Computed values

crystal & symmetry & theory & volume per atom [Å3/atom] \\
\hline
ZnMgSiS4 & Imma, #74 & PBEsol & 18 \\
ZnPt4Mg3 & I4/mmm, #139 & PBEsol & 15 \\
Al3NiCu2Ti2Hf & Amm2, #38 & AM05 & 15 \\
WTiSn2S8 & C2/m & r2SCAN & 22 \\